Computed values

r2SCAN+rVV10//rev-vdW-DF2 run on reaction MoCp(CO)2(NO)* → MoCp(CO)2* + NO* on Mo(110) precovered with 1.1 (Cp) per nm², simulation cell of 1.75 nm² in the surface plane (remark: the same calculation in rev-vdW-DF2 missed its lab check on clean surfaces' barriers; it may split as it lands; only an estimate, as no saddle converged) finished: transition-state energy relative to the adsorbed reactant = 0.57 eV
r2SCAN+rVV10//rev-vdW-DF2 run on the reaction Ru(PF3)3* → Ru(PF3)2* + PF3* on Ru(0001) (remark: the same calculation in rev-vdW-DF2 missed its lab check; an earlier saddle may be higher) finished: transition-state energy relative to the adsorbed reactant = 0.38 eV
optB88-vdW//rev-vdW-DF2 run on decomposition of surface-bound CH₃CH₂CH₂ to surface-bound CH₃CHCH₂ and hydrogen adatom on Cu(111) (remark: the same calculation in rev-vdW-DF2 missed its lab check) finished: transition-state energy relative to the adsorbed reactant = 0.70 eV
optB88-vdW//rev-vdW-DF2 run on the reaction Al(Me-amd)(C2H5)2* → Al(Me-amd)(C2H5)* + C2H5* on Al-terminated θ-CuAl2(001), Me-amd: N,N'-dimethylacetamidinate (remark: the same calculation in rev-vdW-DF2 missed its lab check; the saddle has no imaginary mode on a rigid slab) finished: transition-state energy relative to the adsorbed reactant = 0.61 eV, apparent activation barrier, referenced to the gas-phase reactant = -1.34 eV
optB88-vdW//rev-vdW-DF2 run on decomposition of surface-bound Rh(CH₂CHCHCH₂) to surface-bound Rh(CH₂CHCHCH) and hydrogen adatom on Rh(111) (remark: the same calculation in rev-vdW-DF2 missed its lab check) finished: transition-state energy relative to the adsorbed reactant = 0.59 eV
RPBE//rev-vdW-DF2 run on splitting of surface-bound HCHO into surface-bound HCO and one hydrogen adatom on the nickel/silicon-terminated (010) face of NiSi (b the shortest axis, c the longest) finished: transition-state energy relative to the adsorbed reactant = 0.99 eV, apparent activation barrier, referenced to the gas-phase reactant = -0.71 eV
rev-vdW-DF2 run on decomposition of adsorbed cyclo[CH(O)CH₂CH₂CHCHCH₂CH₂CH] to adsorbed 1,5-cyclooctadiene and adsorbed O on Ir(211), cod: 1,5-cyclooctadiene (remark: this method missed its lab check) finished: transition-state energy relative to the adsorbed reactant = 1.00 eV
optB88-vdW//rev-vdW-DF2 run on the reaction CH2NH* → CH2* + NH* on Hf/N-terminated HfN(100) (remark: the same calculation in rev-vdW-DF2 missed its lab check; the program warned about an electronic state) finished: transition-state energy relative to the adsorbed reactant = 1.22 eV, apparent activation barrier, referenced to the gas-phase reactant = -0.92 eV